Ca1 Li1 Nb2 O6 [No. 146], start: r²SCAN; G₀W₀@r2SCAN; quasiparticle renormalization factor Z at E_F from G₀W₀ on top of r²SCAN 0.60; G0W0 band narrowing at the Fermi level (r2SCAN starting point) 9 %; r2SCAN+G0W0 occupied QP bandwidth 0.48 eV
Ba1 Bi4 K3 O12 [No. 229], start: r²SCAN; G₀W₀@r2SCAN; quasiparticle renormalization factor Z at E_F from G₀W₀ on top of r²SCAN 0.66; G0W0 band narrowing at the Fermi level (r2SCAN starting point) -30 %; r2SCAN+G0W0 occupied QP bandwidth 14.01 eV
D022 TaPt3 [I4/mmm], start: r²SCAN; G₀W₀@r2SCAN; quasiparticle renormalization factor Z at E_F from G₀W₀ on top of r²SCAN 0.72; G0W0 band narrowing at the Fermi level (r2SCAN starting point) 8 %; r2SCAN+G0W0 occupied QP bandwidth 10.59 eV
HfZr [P-6m2], start: r²SCAN; G₀W₀@r2SCAN; quasiparticle renormalization factor Z at E_F from G₀W₀ on top of r²SCAN 0.69; G0W0 band narrowing at the Fermi level (r2SCAN starting point) 5 %; r2SCAN+G0W0 occupied QP bandwidth 6.77 eV
orthorhombic RuB2, start: r²SCAN; G₀W₀@r2SCAN; quasiparticle renormalization factor Z at E_F from G₀W₀ on top of r²SCAN 0.72; G0W0 band narrowing at the Fermi level (r2SCAN starting point) -1 %; r2SCAN+G0W0 occupied QP bandwidth 14.62 eV
Ga1 Nb1 Si1 [No. 63], start: r²SCAN; G₀W₀@r2SCAN; quasiparticle renormalization factor Z at E_F from G₀W₀ on top of r²SCAN 0.72; G0W0 band narrowing at the Fermi level (r2SCAN starting point) 2 %; r2SCAN+G0W0 occupied QP bandwidth 12.57 eV